{"formula": "ordered Zr0.5Ti0.5Cl2F", "sg": "I4/mmm", "xc": "DFT-PBEsol", "bulk modulus [GPa]": 57}
{"formula": "Hf2GaO", "sg": "R3m", "xc": "MACE-MPA-0 (machine-learned potential)", "remark": "doubtful: it relaxed to a cell whose proportions differ from the given one's by over 8%", "bulk modulus [GPa]": 136}
{"formula": "BaCuSi2P3", "sg": "P2_1/m", "xc": "MACE-MPA-0 (machine-learned potential)", "bulk modulus [GPa]": 39}
{"formula": "Mo2PtNi", "sg": "Pmmm", "xc": "DFT-r2SCAN", "bulk modulus [GPa]": 273}
{"formula": "Cs3TlF4", "sg": "R3m", "xc": "PET-MAD-S 1.6 (machine-learned potential)", "bulk modulus [GPa]": 22}
{"formula": "YLuGe2O7", "sg": "C2", "xc": "DFT-PBEsol", "bulk modulus [GPa]": 130}
{"formula": "Ti2WRh", "sg": "P4/mmm", "xc": "PET-OMat-S (machine-learned potential)", "bulk modulus [GPa]": 190}
{"formula": "Ta2VSi2C5", "sg": "P3m1", "xc": "PET-MAD-S 1.6 (machine-learned potential)", "bulk modulus [GPa]": 217}